Calculated properties

Within r²SCAN+rVV10//rev-vdW-DF2, the elementary step MoCl$_{2}$* + * → MoCl* + Cl* on Mo$_{5}$Si$_{3}$(110) with Si termination (remark: the same calculation in rev-vdW-DF2 missed its lab check; the barrier may be too low, as DFT didn't follow the whole path) is found to have an activation barrier from the adsorbed reactant of 1.38 eV. Within optB88-vdW//rev-vdW-DF2, CH$_{3}$N(CH$_{2}$)CH$_{2}$CH$_{2}$N(ads) → CH$_{2}$N(CH$_{2}$)CH$_{2}$CH$_{2}$N(ads) + H(ads) on CoSi$_{2}$(110) with mixed Co/Si termination (remark: the same calculation in rev-vdW-DF2 missed its lab check) is found to have an activation barrier from the adsorbed reactant of 1.15 eV. the reaction cyclo[CH(CH2CH3)CH2CH2CH2CH2]* → cyclo[C(CH2CH3)CH2CH2CH2CH2]* + H* on Al/Ru-terminated RuAl(110) was studied in r²SCAN+rVV10//rev-vdW-DF2 (remark: the same calculation in rev-vdW-DF2 missed its lab check; the slab's lower magnetic state isn't used), where its activation barrier from the adsorbed reactant equals 0.96 eV and its energy of the transition state relative to the gas-phase reactant equals -0.16 eV. Within optB88-vdW//rev-vdW-DF2, the Al(C$_{2}$H$_{5}$)I$_{2}$* → Al(C$_{2}$H$_{5}$)I* + I* step on a η2-CuAl(001) slab with Al/Cu termination, Miller indices referred to axes b < c < a (remark: the same calculation in rev-vdW-DF2 missed its lab check) is found to have an activation barrier from the adsorbed reactant of 0.24 eV and an energy of the transition state relative to the gas-phase reactant of -2.18 eV.